First-principles data

elementary step Ti(NH2)Br2* → Ti(NH)Br2* + H* at the N/Ti-terminated (100) surface of TiN / rev-vdW-DF2 / breaking N-H bond distance at the TS: 1.39 Å / transition-state imaginary-mode wavenumber with immobile slab atoms, sign dropped: 1265 cm-1 / net Bader charge on the adsorbate in the activated complex: -0.18 e / ZPVE correction to the forward barrier height: -0.16 eV
CH3NH* → CH3N* + H* on the N-terminated ε-TaN(10-11) surface / rev-vdW-DF2 / breaking N-H bond distance at the TS: 1.43 Å / transition-state imaginary-mode wavenumber with immobile slab atoms, sign dropped: 1329 cm-1 / net Bader charge on the adsorbate in the activated complex: -1.00 e / ZPVE correction to the forward barrier height: -0.19 eV
Mo(NH)F2(ad) → MoNF2(ad) + H(ad) on β-Mo2N(001) (Mo/N-terminated) / rev-vdW-DF2 (remark: the barrier may be too low, as DFT didn't follow the whole path) / breaking N-H bond distance at the TS: 1.34 Å / transition-state imaginary-mode wavenumber with immobile slab atoms, sign dropped: 1171 cm-1 / net Bader charge on the adsorbate in the activated complex: -1.20 e / ZPVE correction to the forward barrier height: -0.14 eV
elementary step NH3* + Br* ⟶ NH2* + HBr* on Br-precovered Mo(110) at 6.2 Br per nm², in-plane cell area 1.12 nm² / rev-vdW-DF2 (remark: the barrier may be too high, as the path starts above the reactants' lowest state) / breaking N-H bond distance at the TS: 1.31 Å / length of the forming H-Br bond in the transition state: 1.72 Å / transition-state imaginary-mode wavenumber with immobile slab atoms, sign dropped: 613 cm-1 / net Bader charge on the adsorbate in the activated complex: -0.59 e / ZPVE correction to the forward barrier height: -0.18 eV
CH3NHC(a) → CH3NC(a) + H(a) on the Ni(111) facet / rev-vdW-DF2 / breaking N-H bond distance at the TS: 1.43 Å / transition-state imaginary-mode wavenumber with immobile slab atoms, sign dropped: 1390 cm-1 / net Bader charge on the adsorbate in the activated complex: -0.35 e / ZPVE correction to the forward barrier height: -0.20 eV
elementary step CH2C(NH)NH2* → CH2C(N)NH2* + H* at the Ni/Si-terminated (111) surface of NiSi / rev-vdW-DF2 / breaking N-H bond distance at the TS: 1.56 Å / transition-state imaginary-mode wavenumber with immobile slab atoms, sign dropped: 1058 cm-1 / net Bader charge on the adsorbate in the activated complex: -1.36 e / ZPVE correction to the forward barrier height: -0.21 eV
the reaction acac* + N2H4* → Hacac* + NH2NH* on Ru(10-15), Hacac: acetylacetone (enol), acac: acetylacetonate / rev-vdW-DF2 / breaking N-H bond distance at the TS: 1.36 Å / length of the forming O-H bond in the transition state: 1.18 Å / transition-state imaginary-mode wavenumber with immobile slab atoms, sign dropped: 791 cm-1 / net Bader charge on the adsorbate in the activated complex: -0.55 e / ZPVE correction to the forward barrier height: -0.11 eV
the reaction Hf(NH2)Cl3* → Hf(HCl)(NH)Cl2* on Hf/N-terminated HfN(100) / rev-vdW-DF2 (remark: the program warned about an electronic state) / breaking N-H bond distance at the TS: 2.61 Å / length of the forming Cl-H bond in the transition state: 1.31 Å / transition-state imaginary-mode wavenumber with immobile slab atoms, sign dropped: 203 cm-1 / net Bader charge on the adsorbate in the activated complex: -0.68 e / ZPVE correction to the forward barrier height: -0.18 eV